Within HISS, V_Si decorated with H near the a-SiO2/a-InGaZnO4 interface (1.8 Å into the amorphous SiO2 from interface 1) (remark: one site in one model; a metastable level in HSE06; the passivant doesn't stay bonded at the defect; includes a wider rearrangement of the stack; its depth differs with its charge; a broken-symmetry spin state; the same calculation in HSE06 missed its lab check) is found to have a transition level above valence band of amorphous InGaZnO4 (+3/+2) of 1.17 eV.